We ran DFT (PBEsol) on Y2ZnTiO6 in R-3 (remark: doubtful) and found that its electron effective mass m* is 2.25 m0.
When RuPt in P4/mmm (under +6.75% shear between [100] and [001]) is calculated with HSE06 hybrid DFT, the lowest optical-branch frequency at the BZ center (negative for an imaginary mode) is 130.2 cm-1.
We ran r2SCAN meta-GGA on inverse perovskite Ca3SnO (ε = -4.5% along [111], all other strain components zero) and found that its lowest optical-branch frequency at the BZ center (negative for an imaginary mode) is 114.2 cm-1.
We ran PET-OMat-S (machine-learned potential) on Ruddlesden-Popper Sr3Fe2O6 (remark: not the ground state) and found that its lowest optical-branch frequency at the BZ center (negative for an imaginary mode) is 82.92 cm-1.
When TiTaSi in P4/nmm is calculated with HISS (remark: without LO-TO splitting), the ω_max(Γ) is 410 cm-1.
When AlB2N3 in I-4m2 is calculated with DFT-LDA, the theoretical Eg is 3.14 eV.
We ran SCAN on lithium hexafluorostannate in P-31m and found that its volume is 10.5 Å³ per atom.
When ordered Cs0.5Rb0.5HS in Pm (-0.75% biaxial strain parallel to (100)) is calculated with HSE06 hybrid DFT, the volume is 29.5 Å³ per atom.
We ran DFT-LDA on W2SnP in P4mm (remark: without LO-TO splitting) and found that its ω_max(Γ) is 351 cm-1.
We ran revTPSS on NbMoAl10 in P312 and found that its D(E) averaged from about 0.4 eV below to about 0.4 eV above EF is 0.423 states/eV per atom.
When Ti2RhAl3 in P3m1 is calculated with r2SCAN meta-GGA, the phonon-limited in-plane resistivity ρab at 300 K is 27.46 μΩ cm, the phonon-limited resistivity along the c axis at 300 K is 228.8 μΩ cm, the electron-phonon mass enhancement parameter λ is 0.344 and the electronic mean free path ℓ at 300 K is 6.003 nm.
We ran HSE06 hybrid DFT on Ti4RuPd in P4/mmm (remark: doubtful: the average over energy may be far from the value at the Fermi level itself, and can even change the other way) and found that its D(E) averaged from about 0.2 eV below to about 0.2 eV above EF is 0.509 states/eV per atom.